Computed values

* an O vacancy holding one H in amorphous In-Ga-Zn oxide (In:Ga:Zn = 3:1:1), charge +1, with H bonded to In at 1.80 Å, In at 1.97 Å, Zn at 2.13 Å, and 2.37 Å from the nearest O: r2SCAN (remark: a learned potential made the glass; this method's wavenumbers just missed their lab check) highest harmonic wavenumber of H 1590 cm-1, Bader charge of H -0.43 e